Simulation summary

gaseous SeH(tBu), name: (tert-butyl)hydridoselenium by ωB97M-V//ωB97X-D3(BJ) (remark: the ion is at best metastable) => Se 4p character of the excess-electron orbital in the fragmented anion 91 %, C 2p character of the excess-electron orbital in the fragmented anion 6 %, spatial extent (rms radius) of the excess-electron orbital in the fragmented anion 1.8 angstrom